Computed values

Task: estimate the DFT-PBEsol result for Al2LiO6Ta (Pnnm).
Answer: calculated bandgap energy 3.63 eV

Q: What does r2SCAN+rVV10 give for MnO3Si (R-3) ((0001)-plane biaxial strain: +0.8%)?
A: The magnetic moment is 0.00 μB/atom.

Q: What does BLYP give for CdO6PtSn2 (Cmmm) (-0.75% [001] uniaxial strain)?
A: The DOS near EF (about ±0.2 eV) is 0.099 states/eV per atom, the E_strain is 0.448 meV/atom and the uniaxial stress (tension positive) is -1.395 GPa.

Task: estimate the DFT-r2SCAN result for HfZnZr (I4mm) (using the ZrTiZn cell parameters).
Answer: lowest ω_opt(Γ) (< 0 if imaginary) 149.0 cm⁻¹

Task: estimate the DFT-r2SCAN result for PbSn2ZnS4 (Cm) (+3% biaxial strain in the (100) plane) (remark: without LO-TO splitting).
Answer: ω_max(Γ) 319 cm⁻¹

Task: estimate the DFT-r2SCAN result for Au2MgSc (P63/mmc).
Answer: DOS near EF (about ±0.2 eV) 0.625 states/eV per atom

Task: estimate the DFT-PBEsol result for HfNbP (P-62m).
Answer: elastic stiffness constant C33 306.2 GPa, elastic stiffness constant C44 121.8 GPa, polycrystalline Poisson's ratio ν (Hill average) 0.290, longitudinal acoustic velocity (polycrystalline average) 5.563 km s⁻¹, vt (polycrystal) 3.028 km s⁻¹ and elastic Debye temperature θD 396.4 K

Task: estimate the r2SCAN+D3(BJ)-ATM+SOC result for AsGa2O8Ta (Cmmm).
Answer: calculated bandgap energy 1.73 eV

Q: What does DFT-r2SCAN give for CdSSeZn (Cm) ((001)-plane biaxial strain: +1%)?
A: The cell volume per atom is 24.2 Å³ per atom.

Task: estimate the DFT-PBEsol result for GdScO3 (Pnma) (-1% uniaxial strain along [001]).
Answer: lowest ω_opt(Γ) (< 0 if imaginary) 82.05 cm⁻¹

Q: What does r2SCAN+SOC give for As2Cd2Ge2P2PbSn (P1)?
A: The cell volume per atom is 24.5 Å³ per atom.

Task: estimate the WC result for scheelite LaNbO4 (+1.6% biaxial strain in (001), no Poisson relaxation).
Answer: E_strain 6.784 meV/atom and ⟨σ∥⟩ (tension positive) 4.703 GPa

Task: estimate the SCAN+rVV10 result for HSb (P21/m).
Answer: cell volume per atom 20.6 Å³ per atom

Task: estimate the DFT-HSE06 result for SrRhNi (Imma) (on the lattice of CaRhNi).
Answer: calculated bandgap energy 0.00 eV

Q: What does r2SCAN+rVV10 give for Rh4Pt (I4/m)?
A: The DOS near EF (about ±0.2 eV) is 1.358 states/eV per atom.

Task: estimate the DFT-PBEsol result for AuCu4InSn2 (Pmm2).
Answer: formation energy from the elements 0.04 eV atom⁻¹

Task: estimate the DFT-r2SCAN result for AlCoMn2 (F-43m) (+3% biaxial strain in (110), no Poisson relaxation) (remark: doubtful: the run may have ended in a false, metastable or unconverged electronic or spin state).
Answer: lowest ω_opt(Γ) (< 0 if imaginary) 132.7 cm⁻¹

Task: estimate the DFT-PBEsol result for AuIr2Ti (P4/mmm).
Answer: formation energy from the elements -0.47 eV atom⁻¹

Task: estimate the DFT-PBEsol result for Au4CuSi (Cmmm).
Answer: cell volume per atom 15.5 Å³ per atom

Q: What does evGW@r2SCAN give for Cl2HgSb2Se2 (C2/m)?
A: The calculated bandgap energy is 1.78 eV.

Q: What does rev-vdW-DF2 give for S6Sn2Ti (C2/m) (using the Sn2TiSe6 cell parameters)?
A: The calculated bandgap energy is 0.00 eV.

Q: What does DFT-PBEsol give for Al3Ga3Ni4Ta2 (I4/mmm) (using the V2Ni4Al3Ga3 cell parameters)?
A: The DOS near EF (about ±0.4 eV) is 0.408 states/eV per atom.

Task: estimate the DFT-r2SCAN result for Al3Ga4P3Sb4 (R3m) (+6.75% shear deformation between [0001] and [1-100]).
Answer: lowest ω_opt(Γ) (< 0 if imaginary) 30.44 cm⁻¹

Task: estimate the DFT-PBEsol result for Si9C (R3m).
Answer: cell volume per atom 18.1 Å³ per atom